Computed values

When GaOF (space group Pnma) is calculated with HSE06, the computed bandgap is 5.0 eV. When rhenium boride (Re₂B₃) (space group P6₃/mmc) is calculated with r2SCAN, the shear modulus μ is 271 GPa and the Young's modulus E is 650 GPa. We ran r2SCAN on zirconium rhodium nitride (Zr₃RhN) (space group Cmcm) and found that its lowest E_f (antisite pair) is 3.66 eV. When Si at the P position in Na₂YSn(PO₄)₃ (space group Cc) is calculated with the study of a defect (r2SCAN, against HSE06's band edges), the mid-gap defect formation energy in the most favourable chemical-potential limit is 1.28 eV. When the (100) surface plane of magnesium mercury telluride (Mg₃HgTe₄) (space group P-43m) is calculated with the study of adsorption in HSE06 (starting from r2SCAN+rVV10's structures), the energy of adsorption of CO from the Heyd–Scuseria–Ernzerhof (HSE06) functional is -0.21 eV. We ran HSE06 on manganese indium vanadium oxide (MnIn₈V₇O₃₂) (space group Fmm2) and found that its computed bandgap is 3.3 eV. We ran r2SCAN+rVV10 on the (0001) surface plane of bismuth gold selenide (Bi₃AuSe₂) (space group P-3m1) and found that its E_surf is 0.2 J/m2. We ran the study of a defect (r2SCAN, against HSE06's band edges) on H in an interstitial position in Ag₂GeO₃ (space group P2₁2₁2₁) and found that its mid-gap defect formation energy in the most favourable chemical-potential limit is 0.66 eV. We ran r2SCAN on ErAuAl4Si2 (space group R-3m) and found that its volume per atom is 19 Å³ per atom. We ran a hydrogen-like model (on r2SCAN's band mass) on Cl at the O position in Bi₂O₂S (space group Pnnm) (remark: a hydrogen-like estimate) and found that its depth of the defect donor level from the conduction band edge (HSE06 hybrid functional) is 0.00 eV and its deepest defect transition level measured from the nearer of the VBM and CBM (HSE06) is 0.00 eV. When scandium germanide (Sc₃Ge₄) (space group Cmcm) is calculated with r2SCAN, the shear modulus μ is 58 GPa and the Young's modulus E is 144 GPa. We ran r2SCAN on the Mn-Fe-Ga compound Mn₂Fe₃Ga₃ (space group Cm) and found that its maximum local magnetic moment is 3.52 μ_B, its J_s is 0.00 T, its spin polarization ratio at the Fermi energy (absolute value) is 0.00 % and its energetic preference for ferromagnetism over the lowest-lying alternative ordering is -39 meV per magnetic atom. When a single hydrogen impurity atom in titanium niobium carbide (TiNb₃C₄) (space group Cmmm) is calculated with r2SCAN, the heat of solution of hydrogen on the carbon sublattice is 0.01 eV, the ΔH_sol(H on C site) at saturation is 0.33 eV and the misfit volume of substitutional hydrogen on the carbon sublattice is -0.6 Å3. When a single scandium impurity atom in nickel silicide (Ni₂Si₃) (space group P6₃/mmc) is calculated with r2SCAN, the heat of solution of scandium on the silicon sublattice is -0.73 eV, the ΔH_sol(Sc on Si site) at saturation is 1.40 eV, the misfit volume of substitutional scandium on the silicon sublattice is 8.5 Å3 and the binding energy between a vacancy and substitutional scandium on the silicon site is 0.35 eV. When manganese iron cobalt phosphide (MnFeCo₂P₂) (space group Pmc2₁) is calculated with r2SCAN, the bulk modulus B is 199 GPa. When magnesium cadmium oxide (MgCd₄O₅) (space group I-4) is calculated with r2SCAN, the volume per atom is 15 Å³ per atom.